{"formula": "reaction Hdmap* → dmap* + H* on Al/Cu-terminated η2-CuAl(001) (axes b < c < a)", "case": "Hdmap: 1-dimethylamino-2-propanol, dmap: 1-dimethylamino-2-propoxide", "xc": "r2SCAN+rVV10//rev-vdW-DF2", "remark": "the same calculation in rev-vdW-DF2 missed its lab check", "barrier height from the adsorbed reactant to the transition state [eV]": 0.43, "transition-state energy relative to the gas-phase reactant [eV]": -1.25}
{"formula": "elementary step CH3CCH* → CH3C* + CH* on CoSi2(110) with mixed Co/Si termination", "xc": "r2SCAN+rVV10//rev-vdW-DF2", "remark": "the same calculation in rev-vdW-DF2 missed its lab check", "barrier height from the adsorbed reactant to the transition state [eV]": 1.99, "transition-state energy relative to the gas-phase reactant [eV]": -0.88}
{"formula": "elementary step OCFO* + * → CO2* + F* on Cu(111)", "xc": "r2SCAN+rVV10//rev-vdW-DF2", "remark": "the same calculation in rev-vdW-DF2 missed its lab check", "barrier height from the adsorbed reactant to the transition state [eV]": 0.59}
{"formula": "CHCHCHCHC* → CCHCHCHC* + H* step on a θ-CuAl2(101) slab with mixed Al/Cu termination", "xc": "rev-vdW-DF2", "remark": "this method missed its lab check; the surface itself rearranges", "barrier height from the adsorbed reactant to the transition state [eV]": 1.30}
{"formula": "reaction Ni(Me-amd)2* → Ni(Me-amd)* + Me-amd* on Ni(111)", "case": "Me-amd: N,N'-dimethylacetamidinate", "xc": "RPBE//rev-vdW-DF2", "remark": "the barrier may be too low, as DFT didn't follow the whole path; the reactant is unbound in this method, so this means little", "barrier height from the adsorbed reactant to the transition state [eV]": 0.32}
{"formula": "surface reaction CH3NCHC(CH2)O(a) → CH3NCH(a) + CH2CO(a) on NiSi(010) terminated by both Ni and Si atoms (cell with b < a < c)", "xc": "RPBE//rev-vdW-DF2", "barrier height from the adsorbed reactant to the transition state [eV]": 1.15}
{"formula": "reaction Mo((CH3)3CN)2(N(CH3)2)2* → Mo((CH3)3CN)2(N(CH3)2)* + N(CH3)2* on Si-terminated tetragonal MoSi2(112) precovered with 4.8 Cl per nm²", "case": "1.65 nm² cell", "xc": "rev-vdW-DF2", "remark": "this method missed its lab check on clean surfaces' barriers; the surface itself rearranges; the layer rearranges into a higher form than its reference, and a lower one may exist", "barrier height from the adsorbed reactant to the transition state [eV]": 1.14}
{"formula": "reaction Ti(N(CH3)2)2Cl2* → Ti(CH3NCH2)(N(CH3)2)Cl2* + H* on Al-terminated γ-TiAl(110) precovered with 5.8 C2H5 per nm²", "case": "1.37 nm² cell", "xc": "rev-vdW-DF2", "remark": "this method missed its lab check on clean surfaces' barriers; the surface itself rearranges; may include a further rebuilding of the surface", "barrier height from the adsorbed reactant to the transition state [eV]": 2.02, "transition-state energy relative to the gas-phase reactant [eV]": 1.45}
{"formula": "reaction Sc(MeCp)3* → Sc(MeCp)2* + (MeCp)* on Al/Sc-terminated Al3Sc(111) precovered with 6.9 CH3 per nm²", "case": "2.03 nm² cell", "xc": "RPBE//rev-vdW-DF2", "remark": "only an estimate, as no saddle converged; the reactant is unbound in this method, so this means little", "barrier height from the adsorbed reactant to the transition state [eV]": 2.98}
{"formula": "the reaction Ta(CH3)3Cl2* → Ta(CH3)2Cl2* + CH3* on Al-terminated Al3Ta(110) precovered with 17.2 H per nm²", "case": "1.4 nm² cell", "xc": "r2SCAN+rVV10//rev-vdW-DF2", "remark": "the same calculation in rev-vdW-DF2 missed its lab check on clean surfaces' barriers; the surface itself rearranges; the layer rearranges into a higher form than its reference, and a lower one may exist; the search may have missed a lower arrangement of the layer; may include a further rebuilding of the surface; only an estimate, as no saddle converged; DFT didn't follow the whole path", "barrier height from the adsorbed reactant to the transition state [eV]": 1.14}
{"formula": "loss of one H atom from adsorbed NH3 to the Ir(211) surface, leaving NH2* and H*, at a fluorine precoverage of 14.6 atoms per nm²", "case": "1.09 nm² cell", "xc": "RPBE//rev-vdW-DF2", "remark": "the layer has a lower arrangement that the search missed; the barrier may be too high, as the path starts above the reactants' lowest state; the surface itself rearranges; the layer rearranges into a higher form than its reference, and a lower one may exist", "barrier height from the adsorbed reactant to the transition state [eV]": 3.69, "transition-state energy relative to the gas-phase reactant [eV]": 1.52, "coverage-induced shift of the transition-state energy from its clean-surface value, both relative to the gas phase [eV]": 1.48}
{"formula": "bond-breaking step CH3OH* → CH2OH* + hydrogen adatom on molybdenum (110) with a preadsorbed CO density of 12.5 nm⁻²", "case": "1.12 nm² cell", "xc": "RPBE//rev-vdW-DF2", "remark": "the reactant is unbound in this method, so this means little", "barrier height from the adsorbed reactant to the transition state [eV]": 1.56}